DFT results

Compound & System & Functional & Remark & Result \\
\hline
H-terminated Si0.75Ge0.25(001)-(2×1) apart from the reaction site, pseudomorphically strained to Si (−1.0%) & reaction Cl* + H* → HCl(g) (recombinative desorption) at the two atoms of one dimer (Si-Cl and Si-H), 2.36 nm² surface cell & transition-state theory on rev-vdW-DF2//r2SCAN+rVV10 & r2SCAN+rVV10 missed its lab check on barriers; one random arrangement of the alloy; the products lie above the transition state; the saddle may be that of another motion & log10 of the rate constant of crossing the barrier in s⁻¹ (400 °C) -4.2; log10 of the rate constant of crossing the barrier in s⁻¹ (600 °C) 0.2; log10 of the rate constant of crossing the barrier in s⁻¹ (800 °C) 2.9; log10 of the rate constant of crossing the barrier in s⁻¹ (1000 °C) 4.8 \\
β-Si3N4(0001) bearing 6.0 NH2 groups and 6.0 NH groups per nm² & reaction N-MoCl4* + NH3 + NH3 → N-MoCl3(NH2)* + NH3·HCl (co-reactant's ligand exchange; following N-H* + MoCl5 → N-MoCl4* + HCl; the grafted Mo is bonded to one N of the surface; one surface proton has also moved), 1.50 nm² surface cell & transition-state theory on ωB97M-V//r2SCAN+rVV10 & r2SCAN+rVV10 missed its lab check on barriers; the products lie above the transition state; the saddle may be that of another motion & log10 of the rate constant of crossing the barrier in s⁻¹ (from the adsorbed state, 100 °C) -1.8; log10 of the rate constant of crossing the barrier in s⁻¹ (from the adsorbed state, 200 °C) 1.0; log10 of the rate constant of crossing the barrier in s⁻¹ (from the adsorbed state, 300 °C) 2.9; log10 of the rate constant of crossing the barrier in s⁻¹ (from the adsorbed state, 400 °C) 4.2 \\
hydroxylated monoclinic HfO2(001), with 7.6 bridging OH per nm² & reaction O-H* + ZrCl4 → O-ZrCl3* + HCl (first ligand exchange), 1.06 nm² cell & transition-state theory on HSE06-D3(BJ)//r2SCAN+rVV10 & r2SCAN+rVV10 missed its lab check on barriers; a higher saddle may lie on the way; a lower path may exist; the products lie above the transition state & log10 of the rate constant of crossing the barrier in s⁻¹ (from the adsorbed state, 100 °C) -2.4; log10 of the rate constant of crossing the barrier in s⁻¹ (from the adsorbed state, 200 °C) 0.9; log10 of the rate constant of crossing the barrier in s⁻¹ (from the adsorbed state, 300 °C) 3.0; log10 of the rate constant of crossing the barrier in s⁻¹ (from the adsorbed state, 400 °C) 4.5 \\
amorphous SiO2 with 4.1 OH per nm² & reaction O-H* + O-AlMeCl* → (O)2AlCl* + CH4 (later ligand exchange; following O-H* + AlMe2Cl → O-AlMeCl* + CH4; the grafted Al is bonded to one O and one OH of the surface), 1.45 nm² cell & transition-state theory on HSE06-D3(BJ)//r2SCAN+rVV10 & r2SCAN+rVV10 missed its lab check on barriers; one patch of a glass that a learned potential made & log10 of the rate constant of crossing the barrier in s⁻¹ (100 °C) -4.4; log10 of the rate constant of crossing the barrier in s⁻¹ (200 °C) -0.7; log10 of the rate constant of crossing the barrier in s⁻¹ (300 °C) 1.7; log10 of the rate constant of crossing the barrier in s⁻¹ (400 °C) 3.4 \\
GaAs (110) surface, otherwise clean & reaction PH2* → PH* + H* (decomposition of an adsorbed fragment; the group's H moves to a surface As atom that is three or more bonds from its site, and its P atom bonds to a surface Ga atom that is two bonds from its site) at two bonded surface atoms (Ga-PH2 and As-H), 1.35 nm² surface cell & transition-state theory on r2SCAN+rVV10 & this method missed its lab check on barriers & log10 of the rate constant of crossing the barrier in s⁻¹ (400 °C) -1.2; log10 of the rate constant of crossing the barrier in s⁻¹ (550 °C) 1.2; log10 of the rate constant of crossing the barrier in s⁻¹ (700 °C) 2.9 \\
hydrogen-covered silicon (001)-2×1 surface with its in-plane lattice parameter changed by −1.5% & reaction H* + H* → H2(g) (recombinative desorption; both atoms leave one Si atom) with both atoms from the first of two neighbouring top atoms that aren't dimerised (SiH-H and SiH-H), 2.29 nm² surface cell & transition-state theory on ωB97M-V//r2SCAN+rVV10 & r2SCAN+rVV10 missed its lab check on barriers; a higher saddle may lie on the way & log10 of the rate constant of crossing the barrier in s⁻¹ (400 °C) -1.1; log10 of the rate constant of crossing the barrier in s⁻¹ (600 °C) 2.6; log10 of the rate constant of crossing the barrier in s⁻¹ (800 °C) 5.0; log10 of the rate constant of crossing the barrier in s⁻¹ (1000 °C) 6.6 \\
H-covered In0.25Ga0.75N(0001)-(2×2) surface with N adatoms & reaction Mg(C5H5)2(g) + H* → MgC5H5* + C5H6(g) (exchange with a surface group; the molecule's C atom bonds to the surface group's H atom, and the rest of the molecule stays on the surface) at a surface N adatom, 1.11 nm² surface cell & transition-state theory on HSE06-D3(BJ)//r2SCAN+rVV10 & not checked against measurements; one random arrangement of the alloy; the products lie above the transition state & log10 of the rate constant of crossing the barrier in s⁻¹ (from the adsorbed state, 700 °C) 3.1; log10 of the rate constant of crossing the barrier in s⁻¹ (from the adsorbed state, 900 °C) 4.8; log10 of the rate constant of crossing the barrier in s⁻¹ (from the adsorbed state, 1100 °C) 6.0 \\
bare Ru(0001) surface & reaction Ru(dmbd)(CO)3 → Ru(dmbd)(CO)2* + CO* (dissociative adsorption; dmbd = 2,3-dimethylbutadiene), 1.01 nm² surface cell & transition-state theory on rev-vdW-DF2//r2SCAN+rVV10 & r2SCAN+rVV10 missed its lab check on barriers; a lower path may exist & log10 of the rate constant of crossing the barrier in s⁻¹ (from the adsorbed state, 100 °C) 11.2; log10 of the rate constant of crossing the barrier in s⁻¹ (from the adsorbed state, 200 °C) 11.6; log10 of the rate constant of crossing the barrier in s⁻¹ (from the adsorbed state, 300 °C) 11.9; log10 of the rate constant of crossing the barrier in s⁻¹ (from the adsorbed state, 400 °C) 12.0 \\